crystal  space group  case  functional  remark  result
monoclinic HfO2  P21/c  Al on Hf's site, net spin 1 μB at charge 0 and 0 μB at charge -1  HISS  the same atoms are lower as another defect; the carrier changes its orbital on the way; the host also self-traps holes; from an extrapolated curve; such barriers missed their lab check, and real ones can be far lower  classical activation energy for hole capture at charge -1, from the CC diagram 0.00 eV
Si  -  substitutional S dopant, total magnetization (μB): 1 for q = +1, 0 for q = 0  DFT (r2SCAN)  from an extrapolated curve; such barriers missed their lab check, and real ones can be far lower  classical thermal barrier for electron capture from the 1D configuration-coordinate model, starting charge state +1 0.73 eV
GaN  -  As on the Ga site, total magnetization (μB): 0 for q = +2, 1 for q = +1  DD-r²SCAN  one charge is never the lowest (negative U); from an extrapolated curve; such barriers missed their lab check, and real ones can be far lower  classical thermal barrier for electron capture from the 1D configuration-coordinate model, starting charge state +2 0.10 eV; activation barrier for capture of an electron at charge +2, Marcus model 0.13 eV; activation barrier for capture of a hole at charge +1, Marcus model 0.59 eV
β-Ga$_2$O$_3$  -  Fe on the Ga site, 6-fold O-coordinated Ga site, mean distance 2.00 Å, total magnetic moment 4 μB for q = +1 and 5 μB for q = 0  HISS  the spin is unsure; the host also self-traps holes; such barriers missed their lab check, and real ones can be far lower  classical activation energy for hole capture at charge 0, from the CC diagram 0.02 eV; activation barrier for capture of a hole at charge 0, Marcus model 0.03 eV